First-principles data

* amorphous HfF4, ligand transfer F* + HBr → Br* + HF, which hands Br to a top Hf atom (originally bonded to 6 F), 1.39 nm² cell: r2SCAN+rVV10 (remark: one site of one small amorphous model) Br-Hf separation at the saddle point (bond formed in the reaction) 2.80 Å, H-F separation at the saddle point (bond formed in the reaction) 1.42 Å, H-Br separation at the saddle point (bond broken in the reaction) 1.53 Å, F-Hf separation at the saddle point (bond broken in the reaction) 2.00 Å, lower limit of the imaginary vibrational frequency at the transition state 307 1/cm